A Mn dopant on a Co site in RuCoCu₂ (P4/mmm, tetragonal) (1 in 9) was studied in HSE06 hybrid DFT (remark: doubtful: it includes the strain energy of another functional's geometry), where its ΔE_sub equals -0.11 eV.
Within r2SCAN meta-GGA, an Au dopant on a Ni site (site 1 of 2) in Co₇PdNi₂ (P3m1, trigonal) (12.5% Au) is found to have a D(E) averaged from about 0.4 eV below to about 0.4 eV above EF of 0.760 states/eV per atom, a spin polarisation near the Fermi level of -64.55 %, a M_tot per cell of 57.53 Bohr magnetons and a largest atomic spin magnetic moment of 2.014 Bohr magnetons.
Within HSE06 hybrid DFT, Sr₂CuCrO₃S(100) (P4/nmm, tetragonal) (9.7 Å film) is found to have a surface energy of 0.94 J/m^2.
Within r²SCAN+rVV10, a neutral vacancy on the O sublattice (4-fold site) in TiBi₂FeO₆ (R3, rhombohedral) (30-atom cell, from the pure elements) (remark: doubtful: it includes the strain energy of another functional's geometry) is found to have an E_form of 4.18 eV.
A Te dopant on an I site in NbSe₂IBr (P1̄, triclinic) (1 in 6) was studied in DFT (PBEsol) (remark: doubtful: it includes the strain energy of another functional's geometry), where its ΔE_sub equals 1.23 eV.
Within HSE06 hybrid DFT, an In dopant on a Zn site in BaLaAu₂Zn₂ (P3̄m1, trigonal) (1 in 8) is found to have a D(E) averaged from about 0.4 eV below to about 0.4 eV above EF of 0.623 states/eV per atom.
Within r2SCAN meta-GGA, a neutral Pt vacancy in RhPt3Sb8 (R-3) (24-atom cell) is found to have a mean outward NN displacement Δr around the defect of -0.028 Å and a maximum atomic displacement in the host lattice of 0.132 Å.
Within DFT-LDA, AgSbS₂ (Pnma, orthorhombic) is found to have an electron effective mass of 0.34 m_e.
A neutral vacancy on the Hg sublattice (site 2 of 2) in CdHg₂Zn₃Se₆ (Pmm2, orthorhombic) (24-atom cell, from the pure elements) was studied in r²SCAN+SOC, where its E_form equals 2.55 eV.
Within WC, Ag4TeSe2S3 (C2/m) is found to have a formation energy of -0.04 eV per atom.
AuAlS₂(001) (C2/c, monoclinic) (5.8 Å film) was studied in DFT (PBEsol), where its surface energy equals 0.33 J/m^2.
Within DFT (PBEsol), Sc₂O (I4₁/amd, tetragonal) is found to have a formation energy of -2.09 eV per atom.